Task: estimate the HSE06 result for Mg2Sc6N (Fm-3m).
Answer: density of states within about 0.2 eV of the Fermi energy 0.550 states/eV per atom

Q: What does LDA give for the (101) surface of SrNi2Si2 (I4/mmm) (11.2 Å film)?
A: The density of states within about 0.2 eV of the Fermi energy is 0.634 states/eV per atom.

Task: estimate the r²SCAN+SOC result for a (100)-oriented Tl3Na2Br5 surface (C2/m) (12.7 Å film).
Answer: electron affinity (EA) 3.08 eV

Task: estimate the GAM result for tellurium on the antimony site in ordered InAs0.2Sb0.8 (I-4) (1 in 12) (remark: doubtful).
Answer: ΔE_sub -0.36 eV

Q: What does PBEsol give for the (100) surface of Nb6WPd (I4/mmm) (4.6 Å film)?
A: The surface energy per unit area is 2.46 J/m2.

Q: What does HSE06 give for a (11-20) film of BaSr2Cu (about 9 Å thick (on the ordered crystal's own axes), with K for the outermost Ba)?
A: The calculated electronic band gap is 0.00 eV.

Task: estimate the GAM result for ordered Ba0.75Ca0.25S (Cmmm).
Answer: polycrystalline transverse sound velocity 2.594 km/s and θ_D from elastic constants 271.5 K

Task: estimate the r2SCAN result for arsenic on the antimony site (site 1 of 2) in SnSc8Sb5 (I-4) (1 in 10).
Answer: density of states within about 0.4 eV of the Fermi energy 0.910 states/eV per atom

Task: estimate the HSE12s result for the (110) surface of Au4Ag4Sn (I4/mmm) (18.9 Å film).
Answer: calculated electronic band gap 0.00 eV

Task: estimate the r²SCAN+D3(BJ) result for V4MgCaO10 (Amm2).
Answer: calculated electronic band gap 1.17 eV

Task: estimate the DD-r²SCANH result for Sr substituting for Ba in Ba2CaAl2P4 (C2/m) (25% Sr).
Answer: calculated largest energy gap near the Fermi level 1.306 eV and calculated highest occupied to lowest unoccupied eigenvalue gap 1.306 eV

Q: What does r²SCAN+rVV10 give for TaYN2O (Pmc21)?
A: The m_e* is 0.59 m_0.

Task: estimate the HSE12s result for a (110)-oriented Al5Ni4Ta surface (P4/mmm) (8.0 Å film) (remark: doubtful: it includes the strain energy of another functional's geometry).
Answer: surface energy per unit area 1.95 J/m2

Q: What does PBEsol+DMFT give for a (001)-oriented NiIr2O6 surface (P42/mnm) (13.9 Å film)?
A: The largest long-lived d-shell local moment in the paramagnetic state is 1.812 μB and the highest instantaneous on-site magnetic moment of the d electrons is 1.880 μB.

Q: What does SevenNet-l3i5 (machine-learned potential) give for the (010) surface of MgPdF4 (Cmmm) (6.7 Å film)?
A: The surface energy per unit area is 0.28 J/m2.

Task: estimate the BEEF-vdW result for a neutral cobalt antisite on the gallium site in ordered TiCoNiGa0.5Al0.5 (P-4m2) (32-atom cell, from the pure elements) (remark: doubtful: it includes the strain energy of another functional's geometry).
Answer: E_form 1.31 eV

Q: What does vdW-DF-cx give for a neutral native tungsten interstitial in W2N3 (Cm) (30-atom cell, W-rich) (remark: doubtful: it includes the strain energy of another functional's geometry)?
A: The E_form is 1.42 eV.

Q: What does MACE-MPA-0 (machine-learned potential) give for a neutral antimony-site vacancy in Fe5Sb4 (I4/m) (27-atom cell, Fe-rich)?
A: The E_form is 1.86 eV.

Q: What does PET-OMAD-S (machine-learned potential) give for a neutral hydrogen interstitial defect in Bi3In13 (Amm2) (32-atom cell, Bi-rich) (remark: doubtful: it relaxed to a cell whose proportions differ from the given one's by over 8%)?
A: The E_form is 0.70 eV.

Q: What does PBEsol give for copper on the silver site in AgRhTe4 (P2/m) (1 in 4)?
A: The density of states within about 0.4 eV of the Fermi energy is 0.410 states/eV per atom.

Q: What does r²SCAN+D3(BJ) give for Au substituting for Hg in Hg2ZnS3 (C2) (1 in 8)?
A: The calculated largest energy gap near the Fermi level is 1.246 eV and the calculated highest occupied to lowest unoccupied eigenvalue gap is 0.000 eV.

Task: estimate the TPSS result for a neutral gold antisite on the aluminum site in AlAgAuY (F-43m) (32-atom cell, from the pure elements) (remark: doubtful: it includes the strain energy of another functional's geometry).
Answer: E_form 0.10 eV

Q: What does optB88-vdW give for Zr substituting for Hf (14-fold site) in Hf4O (Pm-3m) (1 in 32) (remark: doubtful: it includes the strain energy of another functional's geometry)?
A: The ΔE_sub is -0.05 eV.

Q: What does MACE-MPA-0 (machine-learned potential) give for a neutral gold-site vacancy (site 3 of 3) in Sn3Au (C2) (32-atom cell, Sn-rich)?
A: The E_form is 0.44 eV.

Task: estimate the PBEsol result for Mo2Ti3Si3 (Amm2).
Answer: density of states within about 0.4 eV of the Fermi energy 0.762 states/eV per atom

Q: What does PBEsol give for oxygen on the nitrogen site (site 6 of 7) in Cr3Ti3HfN7 (I4mm) (7.14% O) (remark: not the ground state)?
A: The density of states within about 0.4 eV of the Fermi energy is 0.457 states/eV per atom, the spin polarization near the Fermi level is 11.50 %, the total spin magnetic moment of the cell is 13.93 μB and the largest local magnetic moment (spin contribution) is 2.365 μB.

Task: estimate the MACE-MPA-0 (machine-learned potential) result for ordered SnSi1.5Ge1.5C (I-4m2) (remark: doubtful: it relaxed to a cell whose proportions differ from the given one's by over 8%).
Answer: bulk modulus 92 GPa

Q: What does PBEsol+D3(BJ) give for a (010)-oriented AuLaSrSTe2 surface (Cmcm) (7.2 Å film)?
A: The calculated direct band gap is 1.088 eV.

Task: estimate the HSE06 result for a (110) film of RbK4F5 (about 11 Å thick ({321} on the underlying cubic axes)).
Answer: ionization potential (IP) 6.74 eV

Task: estimate the r2SCAN result for a neutral Sc-on-Mg antisite (next to 10 Mg and 2 Sc) in Mg7Sc (I4/mmm) (72-atom cell, Mg-rich).
Answer: E_form 0.38 eV

Task: estimate the r2SCAN result for ordered AuInTe0.25Se1.75 (Pm).
Answer: m_e* 0.39 m_0

Q: What does r2SCAN give for zirconium on the tin site in rutile SnO2 (1 in 8)?
A: The cell length a is 4.782 angstrom, the cell parameter along the c axis is 3.216 angstrom, the ⟨d⟩ from the doped site to its 6 NNs is 2.095 angstrom and the relative change in volume per atom is 0.912 %.